DFT results

PBE predicts that a nanosheet of zirconium tin sulfide (Zr3SnS8) has an electron affinity χ of 6.53 eV.

PET-OMat-S (machine-learned potential) gives the Ti-Ta-Co-Al compound TiTaCoAl3 (space group Amm2, orthorhombic) (+0.75% equibiaxial strain in (010)) a strain energy of 0.839 meV/atom and an average of the two in-plane principal stresses (tension taken as positive) of 1.245 GPa.